Calculated properties

Q: What does LDA give for CuAl₄Si (space group R-3m)?
A: The DOS within ~0.2 eV of E_F is 0.303 states/eV per atom.

Q: What does r2SCAN give for CrB-type VB?
A: The DOS within ~0.2 eV of E_F is 0.281 states/eV per atom, the average Fermi velocity is 4.147 10⁵ m/s, the direction-averaged Drude plasma frequency is 4.100 eV and the ⟨ρλ⟩ (orientational average) is 13.63 10⁻¹⁶ Ω m².